Simulation summary

[transition-state theory on r2SCAN+rVV10 (no better than guessing on published processes)] bare Cu(111) versus amorphous SiO2 with 4.1 OH per nm², initial uptake of tetrakis(dimethylamido)hafnium after the inhibitor 2,2,6,6-tetramethyl-3,5-heptanedione (enol) (100 Pa; a layer with a one-molecule gap in each cell wherever it stays), precursor at 10 Pa (remark: this method missed its lab check on sticking probabilities; first steps on ideal surfaces, not a film's selectivity; one patch of a glass that a learned potential made; the slab has a lower form; this approach missed its lab check on selectivity; uptake on Cu(111) may be too high; uptake on SiO2 is rough): log10 of the relative uptake rate on Cu(111) versus SiO₂ at 250 °C = -0.5